| compound | symmetry | case | method | remark | result |
|---|---|---|---|---|---|
| NbSi2 | P6222, hexagonal | substitutional Ni on the Nb site (Ni_Nb) | RPBE + defect scattering theory | not checked against measurements | isotropic average of the dilute-limit defect resistivity per at.% 88.8 μΩ cm per at.% |
| adsorbed cyclo-CCCH2CH2CCHCH2CH2 on the (211) surface of iridium | - | - | RPBE//rev-vdW-DF2 | the same calculation in rev-vdW-DF2 missed its lab check | ΔEf [CH4(g)/H2(g) reference] 8.32 eV |
| a free-standing (0001) film of 4 cation layers cut from α (corundum, R-3c) Ga2O3 | - | indexed on a 5.0 × 5.0 × 13.4 Å cell, bare | r2SCAN+rVV10 | the same calculation in HSE06 missed its lab check; the k-mesh can miss a band edge | ionisation energy from the bulk band edge (mean of both faces) 7.11 eV |
| bare TiN(100) surface | - | reaction Ru(dmbd)(CO)3 → Ru(dmbd)(CO)2* + CO* (Ru(dmbd)(CO)3 = tricarbonyl(2,3-dimethylbutadiene)ruthenium) at a full inhibitor layer of butanal (bound by butanal → C4H7O* + ½ H2; 5.6 per nm²), less one molecule per cell,, 1.78 nm² of surface per supercell | optB88-vdW//r2SCAN+rVV10 | not checked against measurements; a spectator ligand has slipped on or left its metal; a structure isn't fully relaxed | reaction energy from the separated reactants to the adsorbed products 1.05 eV |
| fragmentation of adsorbed W(CO)3 into W(CO)2 and CO adspecies on Si-terminated t-WSi2(112) | - | - | harmonic transition-state theory on optB88-vdW//rev-vdW-DF2 | the same calculation in rev-vdW-DF2 missed its lab check on barriers | log10 of the forward rate constant in s⁻¹ at 200 °C 4.5; log10 of the forward rate constant in s⁻¹ at 300 °C 5.9; log10 of the forward rate constant in s⁻¹ at 400 °C 6.9; log10 of the reverse rate constant in s⁻¹ at 300 °C, per site at unit coverages 9.6 |
| ZB InAs | - | interstitial H (H_i), defect charge +1, carrier-phonon scattering not included | HSE06 (partly with r2SCAN force constants) + T-matrix and Boltzmann transport | the same calculation in r2SCAN missed its lab check on dopants that give free carriers; the defect's scattering is probably a little low; rough, as an atom is too loosely held to be harmonic | lattice thermal conductivity (LTC) with 1 × 10^17 defects/cm^3 at T = 300 K 27.2 W/mK; κ_lat(300 K) at a defect concentration of 1×10¹⁸ cm⁻³ 26.6 W/mK; lattice heat conductivity for 1 × 10¹⁹ defects per cubic centimeter at 300 K 22.6 W/mK; lattice contribution to the thermal conductivity at 300 K with 1 × 10²⁰ defects per cm³ 13.6 W/mK; phonon heat conductivity for 1 × 10²¹ defects per cubic centimeter at 300 K 5.94 W/mK |
| Cl-terminated Ge(110) | - | neutral B atom on Ge's site, slab model with a 1.36 nm² lateral cell | r2SCAN+rVV10 | includes the strain of a crowded layer | average B–host bond length in the topmost atomic layer 2.10 Å; average B–host bond length for B in the second atomic layer 2.11 Å; bond length averaged over all bonds from a third-atomic-layer B atom to the host lattice 2.13 Å; mean length of the B atom's bonds to the host (in the fourth atomic layer) 2.14 Å; d_avg of the B–host bonds with B in atomic layer 6 2.15 Å; mean length of the B atom's bonds to the host (in the top atomic layer, without that site's Cl) 2.04 Å |
| C-type Y2O3 | - | substitutional In on the Y site (In_Y), Wyckoff site 8a, coordination number 6 with O ligands, mean distance 2.28 Å, each chemical potential equal to the energy per atom of the pure element | r2SCAN with HSE06 band edges | not checked against measurements | defect formation energy E^f for a mid-gap Fermi level 5.34 eV; lowest-formation-energy charge state at midgap 0.00 e |
| gas-phase reaction Ru(MeCp)2 → Ru(cyclo[C(CH2)CHCHCHCH])(MeCp) + H | - | - | PBE0-D3(BJ) | not checked against measurements | reaction enthalpy at 298 K 370.4 kJ/mol; reaction entropy at 298 K and 1 bar 117 J/(mol K) |
| an isolated pair of neutral Pd and Xe atoms | - | lowest electronic state found, head-on collision, by centre-of-mass energy | scalar-relativistic MP2 | not checked against measurements | r_min at 1 eV 2.060 Å; r_min at 3 eV 1.930 Å; r_min at 10 eV 1.724 Å; r_min at 30 eV 1.494 Å; r_min at 100 eV 1.227 Å; r_min at 3000 eV 0.523 Å |
| SnO2 (P42/mnm) with Ta on 4.17% of the Sn sites (1.1×10²¹ cm⁻³) | - | periodic array of neutral dopants, at the undoped r2SCAN lattice, no spin-orbit coupling | TASK on r2SCAN geometries | the same calculation in HSE06 missed its lab check | Burstein–Moss shift of the undoped host at the same electron concentration in the rigid-band approximation 1.405 eV; rigid-band electron optical effective mass of the undoped host at equal carrier density 0.414 mₑ; unscreened plasma energy of the undoped host in the rigid-band approximation at the same electron concentration 1.96 eV |
| N_O in amorphous In-Ga-Zn-O (In:Ga:Zn = 4:2:3) | - | first shell of the O site before the defect is introduced: Ga at 1.85 Å, In at 2.09 and 2.14 Å | HISS | a learned potential made the glass; not checked against measurements, and a related check on crystals missed; one site in one model; includes a lasting rearrangement of the glass | energy change on filling the oxygen vacancy from ½N2 (charge 0 before and -1 after, Fermi level at the conduction band edge, negative if favourable) 0.23 eV; energy change on filling the oxygen vacancy from ½N2 (charge +2 before and -1 after, Fermi level at the conduction band edge, negative if favourable) -0.43 eV |
| Rh(PF3)4* → Rh(PF3)3* + PF3* on Si-terminated RhSi(011) (MnP-type, b < a < c) | - | - | harmonic transition-state theory on RPBE//rev-vdW-DF2 | no saddle, as the path falls straight to the products | log10 of the forward rate constant in s⁻¹ at 200 °C 12.7; log10 of the forward rate constant in s⁻¹ at 300 °C 12.7; log10 of the forward rate constant in s⁻¹ at 400 °C 12.7; log10 of the reverse rate constant in s⁻¹ at 300 °C, per site at unit coverages -8.8 |
| CF2 on hydroxylated wz-ZnO(0001) with 5.6 nm⁻² bridging OH | - | adsorbed as the whole molecule, 0.92 per square nanometre | ωB97M-V//r2SCAN+rVV10 | not checked against measurements; the slab has an unscreened polarization field; at best metastable, as a reacted form is lower in r2SCAN+rVV10; a bond of the surface opens | adsorption energy, negative when adsorption is favourable -2.25 eV |
| InGaZnO4 | P2/m, monoclinic | Zn on the Ga site (Zn_Ga), row-ordered Ga/Zn, charge state -1 | DFT (r2SCAN) | - | 4-atom average of the Zn net atomic charge (Bader) at 3.3 Å from the defect center 1.32 e; q_Bader(In) for one atom 3.6 Å from the defect center 1.93 e |
| VIr3 | Pm-3m | r2SCAN structure | r2SCAN + Boltzmann transport with a constant mean free path | not checked against measurements | transverse orbital magnetoresistance Δρ/ρ at Bλ = 100 T nm (averaged over three axes) 0.57 %; transverse orbital magnetoresistance Δρ/ρ at Bλ = 1000 T nm (averaged over three axes) 25 %; longitudinal orbital MR ratio [ρ(B) − ρ(0)]/ρ(0) at Bℓ = 100 T nm, three-axis mean 0.098 %; longitudinal orbital MR ratio [ρ(B) − ρ(0)]/ρ(0) at Bℓ = 1000 T nm, three-axis mean 2.5 % |
| wurtzite AlN with Sc on 16.7% of the cation sites | - | stress-free, one quasi-random Al40Sc8N48 cell, single domain | r2SCAN+rVV10 | - | elastic stiffness C11 353 GPa; elastic stiffness C12 147 GPa; elastic stiffness C13 125 GPa; elastic stiffness C33 285 GPa; elastic stiffness C44 111 GPa |
| wurtzite GaN | - | interstitial Rh (Rh_i), M_tot = 0 μ_B at q = +3, M_tot = 1 μ_B at q = +2 | HISS + one-dimensional multiphonon theory with HSE06 coupling | the repulsion is overstated; such values missed their lab check badly, and real capture can be far faster | hole capture cross-section σp at 300 K via direct multiphonon emission, defect charge q = +2 before capture 1.1e-20 cm² |
| a parallel bilayer of HfS2 on H-MoTe2 midway between AbA BcA and AbA CaB stacking | - | sites lettered from the bottom, anions in capitals, strained to a common lattice | rev-vdW-DF2 in Quantum ESPRESSO on VASP's geometries | not checked against measurements; rough, as the gap is nearly or fully closed; sensitive to the choice of valence shells | E_rel (reference: AbA BcA stacking) 27.09 meV per unit cell |
| Au | Fm-3m | interstitial B, in the lowest form on its migration path | DFT (PBEsol) | this method missed its lab check | isotropic elastic dipole (positive for lattice expansion) 10.5 eV |
| the gas-phase dissociation MoO2(NMe2)2⁻ → MoO(NMe2)2⁻ + O | - | - | ωB97M-V//ωB97X-D3(BJ) | not checked against measurements | ΔE_diss(0 K) 6.85 eV |
| Pca2_1 Hf0.5Zr0.5O2 (011) slab in vacuum (4 cation layers) | - | polar c axis, layer-by-layer Hf/Zr ordering, no adsorbates | r2SCAN+rVV10 | not checked against measurements; it may have no barrier to the lower form; only metastable | polar displacement ratio u_mid/u_bulk (mid-film component along u_bulk) 38 %; magnitude of the in-plane cation off-centering relative to the anions at the slab center 0.191 Å; mid-slab polar offset of cations from anions in the direction of the positive surface 0.013 Å |
| W5Si3 | I4/mcm, tetragonal | native Si interstitial (Si_i), lowest-energy non-dumbbell interstitial found, in an open site | PBEsol + dilute-defect thermodynamics | not checked against measurements | Arrhenius formation energy at 300 °C at exact stoichiometry 5.22 eV; effective formation energy at 300 °C with 0.2 at.% excess Si 4.27 eV; effective formation energy at 300 °C with 0.2 at.% excess W 5.58 eV |
| halite-type Al0.67Sc0.33N with lanthanum replacing 8.33% of the host cations | - | fully relaxed, single Al28Sc16La4N48 SQS | HSE06 on r2SCAN+rVV10 geometries | not checked against measurements | ΔEv relative to wurtzite (anion alignment) 0.54 eV; conduction band minimum relative to that of the wurtzite phase, anion-aligned -0.93 eV |